Simulation summary

r²SCAN gives the (100) surface of CoPdNiSi6 (Imm2) (3.8 Å film) a work function of 4.60 eV. HSE predicts that the (11-20) Cd2HgSeTe2 surface (P3m1, trigonal) (slab thickness = 4.5 Å) has an electron affinity of 3.50 eV.